Computed values

Crystal & Symmetry & Case & Functional & Remark & Result \\
\hline
CH₃C(O)CC(CH)O* + O* → CH₂C(O)CC(CH)O* + OH* on Mo(110) & - & - & harmonic transition-state theory on rev-vdW-DF2 & this method missed its lab check on barriers & 200 °C forward rate constant per site at unit coverages, log10(k/s⁻¹) -3.1; 300 °C forward rate constant per site at unit coverages, log10(k/s⁻¹) -0.3; 400 °C forward rate constant per site at unit coverages, log10(k/s⁻¹) 1.6; log10 of the reverse rate constant in s⁻¹ at 300 °C, per site at unit coverages 9.2 \\
perovskite SrHfO3 with 1 Sc for Hf and 1 interstitial H in 8 formula units & - & lowest arrangement found, stress-free, space group P1, pseudocubic axes a ≤ b ≤ c, single domain at 0 K and fixed strain & r2SCAN+rVV10 with PBEsol's Born charges and ε∞ & this method missed its lab check & mean static relative permittivity 26.2; static dielectric constant along a 24.5; static permittivity ε_b 25.8; static dielectric tensor component ε_cc 28.2 \\
CsCl-type IrGa & Pm3̄m & - & r2SCAN + Boltzmann transport with electron-phonon scattering & this method missed its lab check on Hall coefficients for a constant mean free path & normal Hall coefficient at 295 K (low field, negative for n-type conduction) 2.51 ×10⁻¹⁰ m³/C; Hall mobility limited by electron-phonon scattering at T = 295 K 24 cm2/V·s \\
gas-phase reaction ZrCl3(OMe) → ZrCl3 + OMe & - & - & a collision-limit estimate on CCSD(T)//PBE0-D3(BJ) & not checked against measurements & log10(k∞,max/s⁻¹) at 200 °C -35.6; log10(k∞,max/s⁻¹) at 300 °C -26.1; log10(k∞,max/s⁻¹) at 400 °C -19.5 \\
diamond cubic elemental silicon & - & Te at a substitutional site, charge +1, spin 1/2, about Td symmetry, nucleus: Si with 4 Si at 2.36 Å, 4.26 Å from the atom with the most spin, mean of 12 alike & DD-PBE0 on HSE06 geometries & probably depends on the cell's size; sensitive to the k-mesh; rough, as it's sensitive to the k-mesh; the isotropic part lacks core polarization & ²⁹Si isotropic hyperfine coupling constant -5.48 MHz; ²⁹Si anisotropic hyperfine parameter b (with A∥ = a + 2b) -0.07 MHz \\
(0001) surface of β-Si₃N₄ with OH and NH coverages of 6.0 and 6.0 nm⁻² & - & surface Si atom (bonded to O and 3 N; 1.3 Å below the surface's top heavy atom; one of 9 alike) & r2SCAN ΔSCF on r2SCAN+rVV10 geometries & its lab check passed, but had no case like this; the surface is metastable, as it has a lower form & Si 2p3/2 photoelectron peak position on a vacuum-referenced binding-energy scale calibrated with one experimental line 107.32 eV; Si 2p3/2 chemical shift referenced to the substrate's own Si 2p3/2 line 0.23 eV; Si 2p3/2 BE shift from the substrate line (initial-state part only) -0.14 eV; final-state component of the Si 2p3/2 CLS (referenced to the substrate line) 0.37 eV \\
a-Al₂O₃ on a-InGaZnO₄ & - & Al atom (bonded to 3 O at 1.74 to 1.80 Å and 1 N at 1.78 Å; bonded to the added N; 0.5 Å into the amorphous Al2O3 from the interface) at an O vacancy with added N (charge -1; 0.1 Å into the amorphous InGaZnO4 from the interface) in a stack & PBEsol ΔSCF on HSE06 geometries & atoms' shifts narrowly missed their lab check; one small model of the interface; includes a wider rearrangement of the stack; the frozen core made Al's shifts 12% off in test molecules & E_B(Al 2p, with defect) − E_B(Al 2p, same atom without defect) -0.64 eV; Al 2p core-level shift in the initial-state approximation, with respect to the same atom in the absence of the defect -0.47 eV; core-hole screening contribution to the Al 2p shift with respect to the same atom in the absence of the defect -0.17 eV \\
gas-phase dissociation HfMeCl2⁻ → HfMeCl⁻ + Cl & - & - & ωB97M-V//ωB97X-D3(BJ) & not checked against measurements & D(0 K) 5.45 eV \\
TaP & I41md & free-standing 0.77 nm diameter [110] nanowire, 14 atoms per repeat, as Ta7P7 & RPBE on rescaled r2SCAN geometries & not checked against measurements; partly reconstructed from the ideal cut & excess energy with respect to bulk at 0 K 0.822 eV per atom; surface excess energy based on nominal area at 0 K 1.59 J/m² \\
underdense amorphous InGaZnO₄ of density 5.24 g/cm³ & - & Zn atom (bonded to 5 O; to 4 O without the defect; 2.46 Å from the defect) at interstitial H (charge -1; as a hydroxyl; nearest metals Ga at 2.4 Å, Zn at 2.5 Å, Zn at 2.5 Å, In at 2.6 Å and In at 3.1 Å) & r2SCAN & not checked against measurements; a learned potential made the glass; metals trap two of the electrons, and in HSE06 such forms are almost never as stable as charge +1; includes a lasting rearrangement of the glass; without the cell's charged background, about 0.2 eV higher per unit of positive charge; with the core hole its sign may differ & initial-state chemical shift of the Zn 1s binding energy from its mean in the defect-free film -0.11 eV; initial-state contribution to the Zn 1s binding energy shift, referenced to the same atom with no defect present -0.76 eV \\
the gas-phase addition MoO2I2 + NH3 → Mo(NH2O)(OH)I2 & - & - & transition-state theory with Eckart tunneling on PW6B95-D3(BJ)//ωB97X-D3(BJ) & not checked against measurements; part of the path wasn't followed, so the barrier may be higher; needs a change of spin, so may be far slower; may be far slower at low pressure & log10(k_∞/cm³ molecule⁻¹ s⁻¹) at 100 °C on the triplet surface -53.5; log10(k_∞/cm³ molecule⁻¹ s⁻¹) at 200 °C on the triplet surface -45.0; log10(k_∞/cm³ molecule⁻¹ s⁻¹) at 300 °C on the triplet surface -39.5; log10(k_∞/cm³ molecule⁻¹ s⁻¹) at 400 °C on the triplet surface -35.6 \\
amorphous Al2O3 with 7.2 OH per nm² & - & reaction Mo(CO)6 → Mo(CO)5* + CO at a full inhibitor layer of acetic acid (bound by AcOH + OH* → C2H3O2* + H2O; 5.4 per nm²), 1.11 nm² cell, gas at 10 Pa & transition-state theory on HSE06-D3(BJ)//r2SCAN+rVV10 & not checked against measurements; a surface atom is drawn up, over an unknown barrier; an unconfirmed saddle; one patch of a glass that a learned potential made; the reference layer relaxed to a lower form; the slab has a lower form; with estimated vibrations & log10 of the forward rate constant from the adsorbed state (s⁻¹) at 250 °C -14.5 \\
gaseous SiFClI2⁻ & - & doublet, anion of: chlorofluorodiiodosilane & ωB97X-D3(BJ) & - & angle I-Si-I 150 deg \\
Ni5Ga3 & Cmmm & with the a axis shorter than b & PBEsol & not checked against measurements & G/A (ballistic) across (111) 0.587 ×10¹⁵ S/m²; ⟨G/A⟩ in the ballistic limit, averaged over all plane normals 0.583 ×10¹⁵ S/m² \\
bond scission in H₂O* yielding OH* + H* on hexagonal MoSi₂(101̄1) terminated by Si atoms & - & - & harmonic transition-state theory on r2SCAN+rVV10//rev-vdW-DF2 & the same calculation in rev-vdW-DF2 missed its lab check on barriers & log10 of the forward rate coefficient in s⁻¹ at 200 °C 9.7; log10 of the forward rate coefficient in s⁻¹ at 300 °C 10.2; log10 of the forward rate coefficient in s⁻¹ at 400 °C 10.5; log10 of the reverse rate constant in s⁻¹ at 300 °C, per site at unit coverages -1.8; base-10 logarithm of the reactive sticking coefficient at 300 °C -1.3 \\
the reaction CH3CH* → CH3C* + H* on Cu(111) & - & - & harmonic transition-state theory on optB88-vdW//rev-vdW-DF2 & the same calculation in rev-vdW-DF2 missed its lab check on barriers & log10 of the forward rate coefficient in s⁻¹ at 200 °C 5.5; log10 of the forward rate coefficient in s⁻¹ at 300 °C 6.8; log10 of the forward rate coefficient in s⁻¹ at 400 °C 7.7; log10 of the reverse rate constant in s⁻¹ at 300 °C, per site at unit coverages 7.8 \\
gas-phase dissociative electron attachment e⁻ + AlMe2(OiPr) → AlMe2 + OiPr⁻ & - & - & PBE0-D3(BJ)//ωB97X-D3(BJ) & not checked against measurements & 0 K thermochemical limit for the reaction 3.17 eV \\
aqueous-phase cleavage of the SiH(OH)-Si backbond by HF on an edge of the H-capped Si10 cage model of Si(100) & - & extra explicit waters: 3, etchant: 1 M, mechanism: associative & ωB97M-V/SMD//B3LYP-D4 & this method missed its lab check & ΔG‡ at 25 °C (maximum rise in G from the reactants or any prior minimum) 66.6 kJ mol⁻¹; per-bond log10 TST rate (rate in s⁻¹) for 1 M etchant at T = 25 °C 1.1; log_10 of the per-bond second-order Eyring rate constant (M⁻¹ s⁻¹) at 25 °C in the dilute limit 1.1 \\
tetragonal (P42/nmc) phase of ZrO₂ doped with Y on 6.25% of cation sites, with 1.56% of the O sites vacant for charge compensation & - & in-plane lattice fixed to the polar phase's (111) plane at 0% biaxial strain, most stable orientation of this phase, one Zr₃₀Y₂O₆₃ special quasirandom structure & r2SCAN+rVV10 & - & effective coordination number of yttrium 7.7; average length of bonds to Y 2.315 Å; effective coordination number of zirconium 6.7; average length of bonds to Zr 2.156 Å; effective coordination number of oxygen 3.4; average length of bonds to O 2.164 Å \\
AlEt3 adsorbed on bare NiSi(010), in the setting Pnma, whose b is the shortest axis & - & non-dissociative adsorption, θ = 0.89 nm⁻² & rev-vdW-DF2 & not checked against measurements; may include a relaxation of the slab itself; the thin slab distorts; counts from the monomer, though the vapour can be largely dimers; the surface is metastable, as it has a lower form; at best metastable, as a reacted form is lower in r2SCAN+rVV10 & adsorbate binding energy E_b (more negative = stronger binding) -1.49 eV \\
HfO₂:(La,F) in the polar Pca2₁ phase, 3.12% cation-site La and 1.56% anion-site F & - & zero stress, single Hf₃₁LaO₆₃F SQS cell, homogeneous polarization switching with polar and spacer layers interchanged & r2SCAN+rVV10 & - & saddle-point volume per cation site 35.59 Å3; calculated energy gap (at the transition state) 5.43 eV \\
hydroxylated monoclinic HfO2(001), with 7.6 bridging OH per nm² & - & N atom (in C6H18HfN3; bonded to 2 C and Hf; one of 2 alike) of the adsorbed product of the step O-H* + Hf(NMe2)4 → O-Hf(NMe2)3* + HNMe2, coverage 0.95 per nm² & PBEsol ΔSCF on r2SCAN+rVV10 geometries & its lab check passed, but had no case like this; the product may have lower forms & E_B(N 1s) (adsorbate-free surface E_vac = 0, calibrated to one experimental line) 402.59 eV \\
25 cation% Mg-doped layered hexagonal ZnO (buckling suppressed, dopants filling complete columns parallel to c) & - & fully relaxed Zn₃₆Mg₁₂O₄₈ supercell & HSE06 on r2SCAN+rVV10 geometries & not checked against measurements & valence-band-edge shift from the wurtzite phase, referenced to the anions 0.27 eV; conduction band minimum relative to that of the wurtzite phase, anion-aligned 0.09 eV \\
gas-phase ion-pair formation e⁻ + InMe2I → InMeI⁺ + CH3⁻ + e⁻ & - & - & r2SCAN-D4//ωB97X-D3(BJ) & not checked against measurements & 0 K thermochemical limit for the reaction 9.22 eV \\